DFT results

S in place of one Ti atom 4.0 Å below the Al-terminated Al3Ti(110) surface, S relaxes off the site / rev-vdW-DF2 (remark: this method missed its lab check on pure metals) / substitution energy (S taken from gaseous H2S minus H2, Ti returned to solid Ti) 1.23 eV
substitutional germanium impurity on a host site 2.3 Å below the stepped (10-15) face of ruthenium / BEEF-vdW on rescaled rev-vdW-DF2 geometries (remark: the same calculation in rev-vdW-DF2 missed its lab check on pure metals) / substitution energy (Ge taken from solid Ge, Ru returned to solid Ru) -0.14 eV / segregation energy (from the like site 3.9 Å deep, negative if this site is favored) -0.32 eV
Hf in place of one Co atom 0.7 Å below the Si-terminated CoSi2(111) surface / r²SCAN+rVV10 on rescaled rev-vdW-DF2 geometries (remark: the same calculation in rev-vdW-DF2 missed its lab check on pure metals; the thin clean slab is slightly more stable with its upper planes slid) / substitution energy (Hf taken from solid Hf, Co returned to ferromagnetic solid Co) 0.97 eV
Si_Ir in IrSi(011) (Si termination, depth 3.5 Å), axes b < a < c / rev-vdW-DF2 (remark: this method missed its lab check on pure metals; a whole plane shifted sideways, so it may depend on the slab's size) / substitution energy (Si taken from solid Si, Ir returned to solid Ir) 1.32 eV